orthorhombic PtLa₅Ge₂ [Pbam] / DFT-r2SCAN / Ge 4s electron count per atom (filled states) 1.4 / E_F-referenced center of mass of the occupied Ge 4s partial DOS -7.74 eV / Ge 4p electron count per atom (filled states) 3.0 / E_F-referenced center of mass of the occupied Ge 4p partial DOS -1.57 eV
tetragonal Ga₄RhNi₃La₂ [P4̄m2] / DFT-r2SCAN / DOS at the Fermi level 0.62 per eV per atom